1. BiSbNb2O8 (P-1): DFT (LDA) (remark: doubtful: it includes the strain energy of another functional's geometry) ΔE_mix vs. P-1 BiNbO4 and P-1 SbNbO4 -5.251 meV atom⁻¹